formula & system & functional & remark & result \\
\hline
the reaction Mo(CH2CHCH2)Cp(CO)2* + O* → Mo(CH2CCH2)Cp(CO)2* + OH* on Mo(321) & - & RPBE//rev-vdW-DF2 & this method puts whole depositions too far uphill & reaction energy relative to isolated adsorbed species, without coadsorbate interactions 0.04 eV \\
wurtzite Al0.75Sc0.25N with B on 2.08% of the cation sites & stress-free, one quasi-random Al35Sc12BN48 cell & PBEsol & the same calculation in r2SCAN+rVV10 missed its lab check & ion-clamped dielectric constant perpendicular to c 5.24; ion-clamped dielectric constant parallel to c 5.52 \\
bare TiN(100) & bis(cyclopentadienyl)dihydridomolybdenum adsorbed on a full inhibitor layer of bis(dimethylamino)dimethylsilane (bound by SiMe2(NMe2)2 → SiC4H12N* + C2H6N*; 1.1 per nm²), less one molecule per cell,, 1.78 nm² cell, gas at 10 Pa & transition-state theory on rev-vdW-DF2//r²SCAN+rVV10 & not checked against measurements; with estimated vibrations & log10 θ$_{eq}$ of the intact molecule at 250 °C, neglecting reactions 0.0 \\
neutral Zn atom interacting with a neutral Ag atom in vacuum & pair energy minus the sum of the isolated-atom energies, lowest state found & scalar-relativistic LDA & not checked against measurements & interaction energy at a separation of 0.3 Å 8797.5 eV; interaction energy at a separation of 0.35 Å 5893.5 eV; interaction energy at a separation of 0.4 Å 4098.2 eV; interaction energy at a separation of 0.45 Å 2956.9 eV; interaction energy at a separation of 0.5 Å 2124.5 eV; interaction energy at a separation of 0.6 Å 1114.5 eV \\
(101) face of alpha-cristobalite SiO$_{2}$ carrying 4.9 hydroxyls per square nanometre as single silanols & C atom (in a molecule with no bond to the surface; bonded to 3 F and C; one of 2 alike) of intact adsorbed hexafluoroacetylacetone (enol), θ = 0.61 nm⁻² & PBEsol ΔSCF on r²SCAN+rVV10 geometries & its lab check passed, but had no case like this & binding energy E$_{b}$ of the carbon 1s level with respect to the vacuum level of the surface without adsorbates (calibrated to one measured line) 298.54 eV \\
the gas-phase dissociative ionization e⁻ + Ge(vinyl)4 → Ge(vinyl)3 + C2H3⁺ + 2 e⁻ & - & r²SCAN-D4//ωB97X-D3(BJ) & not checked against measurements & thermodynamic threshold (T = 0 K) 12.02 eV \\
the reaction cyclo[CCHCHCHCH]* → cyclo[CCHCCHCH]* + H* on N-terminated ε-TaN(10-11) & - & rev-vdW-DF2 & not checked against measurements & reaction energy relative to isolated adsorbed species, without coadsorbate interactions 0.22 eV \\
conversion of adsorbed N$_{2}$H$_{4}$ and adsorbed chlorine into adsorbed NH$_{2}$NH and adsorbed HCl on Ni(111) & - & optB88-vdW//rev-vdW-DF2 & not checked against measurements & reaction energy relative to isolated adsorbed species, without coadsorbate interactions 1.15 eV \\